DFT results

formula & space group & case & method & result \\
\hline
cubic Be1 Co2 O4 & Fd3̄m & - & HSEsol & magnetic moment 0.00 μB per atom \\
orthorhombic Ca2 O7 V2 & Ima2 & - & DD-r²SCANH & excess of the least direct gap over the band gap by DD-r2SCANH 0.21 eV \\
tetragonal Al1 Na1 Te4 Zn2 (1 1 0) surface & I4̄2m & - & r²SCAN+rVV10 & surface energy 0.38 J/m² \\
Y2W3O12 & Pba2 & - & r²SCAN & theoretical least direct gap 4.68 eV \\
tetragonal As1 Hg1 P1 & P4₁2₁2 & - & HSE06 & theoretical least direct gap 1.08 eV \\
RbBiF4 & Pnma & - & a symmetry test for polarity (on r²SCAN's structure) & ideal switching field 0 MV/cm \\
tetragonal Ba3 O5 S2 Sn2 & P4/mmm & - & r²SCAN+rVV10, without spin-orbit coupling, over all directions & electron effective mass 0.25 electron masses \\
spinel MgIn₂S₄ & - & - & HSE06 & formation energy -0.95 eV per atom \\
Cs4Sn2Br3Cl9 & Cm & - & G0W0 with spin-orbit coupling & theoretical band gap 4.77 eV \\
orthorhombic CaVO3 & Pnma & - & r²SCAN+U & lowest optical vibration at Γ 139 cm⁻¹ \\
trigonal Bi4 Te1 & P3̄m1 & - & PBEsol & density 9.57 g/cm³; energy above competing phases 45 meV/atom; states at Fermi level 0.085 per eV per atom \\
orthorhombic Cr1 O4 W1 & Cmmm & temperature: 300 & r²SCAN+U & share of the heat-carrying phonons' scattering that is by four-phonon collisions at 300 K by the Boltzmann equation in r2SCAN+U 3.0 %; free path beyond which half of the heat is carried at 300 K by the Boltzmann equation in r2SCAN+U 72.8 nm \\